Sc2PbSnO6 (Pmm2) by GGA-PBEsol -> energy of formation -2.1 eV/atom
Ca₂ZrRuO₆ (Fm-3m) by SevenNet-0 (machine-learned potential) -> energy of formation -2.4 eV/atom